Simulation summary

At the DFT-HSE06 level, epsilon-Cu₃Sn (Pmmn) (with the a axis shorter than b) (remark: not checked against measurements) shows a G/A (ballistic) across (111) of 0.760 ×10¹⁵ S/m² and an orientation-averaged ballistic conductance per unit area of 0.753 ×10¹⁵ S/m².
According to RPBE, Cu2ScAl (Fm-3m) (remark: not checked against measurements) has a G/A (ballistic) across (001) of 0.569 ×10¹⁵ S/m², a G/A (ballistic) across (110) of 0.590 ×10¹⁵ S/m², a G/A (ballistic) across (111) of 0.631 ×10¹⁵ S/m² and an orientation-averaged ballistic conductance per unit area of 0.600 ×10¹⁵ S/m².
According to LAK, Heusler Au₂ScAl (r2SCAN structure) has a G/A (ballistic) across (001) of 0.677 ×10¹⁵ S/m², a G/A (ballistic) across (110) of 0.701 ×10¹⁵ S/m² and a G/A (ballistic) across (111) of 0.748 ×10¹⁵ S/m².
At the r2SCAN with spin–orbit coupling level, Nb₅Ga₄ (P6₃/mcm) (r2SCAN structure) shows a G/A (ballistic) across (0001) of 0.290 ×10¹⁵ S/m², a G/A (ballistic) across (10-10) of 0.255 ×10¹⁵ S/m², a G/A (ballistic) across (11-20) of 0.255 ×10¹⁵ S/m² and a G/A (ballistic) across (10-11) of 0.287 ×10¹⁵ S/m².
According to LAK, TaRh₂ (Pnma) (r2SCAN structure, axes b < a < c) has a G/A (ballistic) across (001) of 0.372 ×10¹⁵ S/m², a G/A (ballistic) across (100) of 0.250 ×10¹⁵ S/m², a G/A (ballistic) across (010) of 0.299 ×10¹⁵ S/m², a G/A (ballistic) across (110) of 0.276 ×10¹⁵ S/m², a G/A (ballistic) across (101) of 0.286 ×10¹⁵ S/m² and a G/A (ballistic) across (011) of 0.310 ×10¹⁵ S/m².
At the r2SCAN with spin–orbit coupling level, YPt₂Si₂ (P4/nmm) (r2SCAN structure) shows a G/A (ballistic) across (001) of 0.333 ×10¹⁵ S/m², a G/A (ballistic) across (100) of 0.629 ×10¹⁵ S/m², a G/A (ballistic) across (110) of 0.622 ×10¹⁵ S/m², a G/A (ballistic) across (101) of 0.593 ×10¹⁵ S/m² and a G/A (ballistic) across (111) of 0.604 ×10¹⁵ S/m².
At the DFT-HSE06 level, Ca5Si3 (I4/mcm) (r2SCAN structure) (remark: the structure isn't fully relaxed; its Fermi surface is small, so slight doping could change this greatly) shows a G/A (ballistic) across (001) of 0.0385 ×10¹⁵ S/m², a G/A (ballistic) across (100) of 0.0337 ×10¹⁵ S/m², a G/A (ballistic) across (110) of 0.0342 ×10¹⁵ S/m², a G/A (ballistic) across (101) of 0.0351 ×10¹⁵ S/m² and a G/A (ballistic) across (111) of 0.0348 ×10¹⁵ S/m².
According to DFT-HSE06, YPdGa2 (Cmcm) (r2SCAN structure, axes a < c < b) has a G/A (ballistic) across (111) of 0.493 ×10¹⁵ S/m².
According to LAK, TiBe (Pm-3m) (r2SCAN structure) has a G/A (ballistic) across (001) of 0.254 ×10¹⁵ S/m², a G/A (ballistic) across (110) of 0.255 ×10¹⁵ S/m² and a G/A (ballistic) across (111) of 0.256 ×10¹⁵ S/m².
According to DFT-HSE06, Fe3C-type Pd₃Si (r2SCAN structure, axes c < a < b) has a G/A (ballistic) across (111) of 0.245 ×10¹⁵ S/m².
According to r2SCAN with spin–orbit coupling, Cs-I (r2SCAN structure) has a G/A (ballistic) across (001) of 0.242 ×10¹⁵ S/m², a G/A (ballistic) across (110) of 0.236 ×10¹⁵ S/m² and a G/A (ballistic) across (111) of 0.242 ×10¹⁵ S/m².
At the DFT-PBEsol level, B2 TiRh (Pm-3m) (r2SCAN structure) (remark: the lattice has imaginary phonons at 295 K in one or more functionals) shows a G/A (ballistic) across (001) of 1.39 ×10¹⁵ S/m², a G/A (ballistic) across (110) of 1.41 ×10¹⁵ S/m² and a G/A (ballistic) across (111) of 1.42 ×10¹⁵ S/m².